Calculated properties

* amorphous indium gallium oxide with an atomic In:Ga ratio of 1:2, Ga atom (neighbours O at 1.91, 1.93, 1.94, 2.03, 2.09 and 2.20 Å; nearest metal Ga at 2.78 Å; 3.76 Å from the defect) at an O vacancy (charge +2; the missing O was bonded to 3 Ga; nearest metals Ga at 1.9 Å, Ga at 2.2 Å, Ga at 2.6 Å, In at 2.8 Å and Ga at 3.1 Å): r2SCAN (remark: such values missed their lab check; a learned potential made the glass; includes a lasting rearrangement of the glass) gallium-71 quadrupolar coupling C_Q -18.5 MHz, asymmetry ηQ of the quadrupole coupling tensor 0.64
* amorphous gallium zinc oxide with an atomic Ga:Zn ratio of 5:1, Ga atom (bonded to 6 O at 1.89 to 2.19 Å) (the lower in coupling of 2 such), melt-quench model no. 6, without defects: LAK on r2SCAN geometries (remark: such values missed their lab check; a learned potential made the glass) gallium-71 quadrupolar coupling C_Q -19.6 MHz
* amorphous gallium zinc oxide with an atomic Ga:Zn ratio of 2:1, Ga atom (bonded to 4 O; 2.90 Å from the defect) at interstitial H (charge +1; as a hydroxyl; nearest metals Zn at 2.3 Å, Ga at 2.4 Å, Ga at 2.9 Å, Zn at 3.0 Å and Ga at 3.1 Å): HSE06 on r2SCAN geometries (remark: such values missed their lab check; a learned potential made the glass; includes a lasting rearrangement of the glass) gallium-71 quadrupolar coupling C_Q 16.3 MHz
* amorphous In-Ga oxide (In:Ga = 1:5), Ga atom (neighbours O at 1.85, 1.86, 1.90 and 2.21 Å; H at 1.67 Å; nearest metal Ga at 2.94 Å; 1.67 Å from the defect) at an O vacancy holding two H (charge 0; as two H on metals; the missing O was bonded to 3 Ga; nearest metals Ga at 1.9 Å, Ga at 1.9 Å, Ga at 2.1 Å, Ga at 3.1 Å and Ga at 3.6 Å): LAK on r2SCAN geometries (remark: such values missed their lab check; a learned potential made the glass) gallium-71 quadrupolar coupling C_Q 14.9 MHz, asymmetry ηQ of the quadrupole coupling tensor 0.79
* amorphous In-Ga-Zn-O (In:Ga:Zn = 1:4:1), Ga atom (bonded to 4 O; 3.55 Å from the defect) at an O vacancy holding two H (charge +2; as one H on metal and a hydroxyl; the missing O was bonded to 1 In, 1 Ga and 2 Zn; nearest metals Zn at 1.9 Å, Zn at 2.0 Å, Ga at 2.2 Å, In at 2.4 Å and Ga at 3.5 Å): LAK on r2SCAN geometries (remark: such values missed their lab check; a learned potential made the glass; the structure isn't a minimum in HSE06) gallium-71 quadrupolar coupling C_Q 24.3 MHz